When the neutral point defect V<sub>Ru</sub> in Ba<sub>2</sub>N<sub>2</sub>Ru [I4/mmm, no. 139] (25-atom cell) is calculated with DFT-HSE06, the computed max. energy gap near E<sub>F</sub> is 1.117 eV and the computed energy gap between occupied and unoccupied states is 0.000 eV.
When the neutral point defect V<sub>Ca</sub> in CaCoH<sub>6</sub>Na [F-43m, no. 216] (36-atom cell, from the pure elements) is calculated with DFT-PBEsol, the formation enthalpy is 7.02 eV.
When the neutral point defect H<sub>i</sub> in Co<sub>6</sub>Si<sub>4</sub>Zr [P-6m2, no. 187] (33-atom cell, from the pure elements) is calculated with DFT-r2SCAN, the formation enthalpy is 0.53 eV.
When a neutral In-on-Al antisite (site 2 of 5) in InAl7PAs7 [Cm] (32-atom cell, from the pure elements) is calculated with DFT-PBEsol, the formation enthalpy is 0.66 eV.
We ran DFT (LDA) on the neutral point defect Sn<sub>In</sub> in InNi<sub>3</sub>S<sub>2</sub>Sn [R-3m, no. 166] (28-atom cell) and found that its DOS near E<sub>F</sub> (about ±0.4 eV) is 0.529 states/eV per atom.
We ran DFT-r2SCAN on the (110) surface of HgZnO2 [I-42d] (7.0 Å film) and found that its CBM depth below vacuum is 4.70 eV.
When the AlCr<sub>4</sub>(110) surface [I4/m, no. 87] (9.0 Å film) is calculated with DFT-HSE06 (remark: doubtful: it includes the strain energy of another functional's geometry), the γ<sub>surf</sub> is 3.69 J m-2.
When the (001) surface of FeCo6Ni5 [Immm] (15.5 Å film) is calculated with DFT-PBEsol, the vacuum work function is 4.77 eV.
We ran DFT-r2SCAN on the CoFe<sub>3</sub>Mn<sub>3</sub>(11-20) surface [R3m, no. 160] (6.1 Å film) (remark: not the ground state; doubtful) and found that its vacuum work function is 3.74 eV.
We ran DFT-HSE06 on the point defect Bi<sub>Ge</sub> in Ga<sub>3</sub>Ge<sub>2</sub>La<sub>3</sub>Pd [P-62m, no. 189] (25% Bi) and found that its DOS near E<sub>F</sub> (about ±0.4 eV) is 0.376 states/eV per atom.
When Bi<sub>2</sub>In<sub>6</sub>Ni [P-62m, no. 189] is calculated with DFT-PBEsol (remark: doubtful), the DOS near E<sub>F</sub> (about ±0.2 eV) is 0.419 states/eV per atom.
When MnPtSSe<sub>3</sub> [Pm, no. 6] is calculated with DFT-HSE06 (remark: doubtful: it includes the strain energy of another functional's geometry), the mixing energy relative to MnPtSe<sub>4</sub> and MnPtS<sub>4</sub> in the P2/m structure is 8.940 meV per atom.
When the point defect As<sub>Nb</sub> in AlNbO<sub>6</sub>Sr<sub>2</sub> [Fm-3m, no. 225] (1 in 4) is calculated with PET-OMat-S (machine-learned potential), the substitutional energy is 5.33 eV.
When Ta2Mo2SSe6I [Cm] (far pair) is calculated with DFT (LDA) (remark: doubtful: the average over energy may be far from the value at the Fermi level itself, and can even change the other way), the DOS near E<sub>F</sub> (about ±0.4 eV) is 0.375 states/eV per atom.
When cubic perovskite KO<sub>3</sub>U is calculated with PBEsol+U, the volume is 16.0 A^3/atom.
When the point defect Cd<sub>Sn</sub> in AuSnZr<sub>6</sub> [Pm-3, no. 200] (1 in 4) is calculated with AM05 (remark: doubtful: it includes the strain energy of another functional's geometry), the substitutional energy is 1.21 eV.